At the DFT-r2SCAN level, Be(N3)Cl (Pmma) shows a high-frequency dielectric constant ε_∞ of 2.98.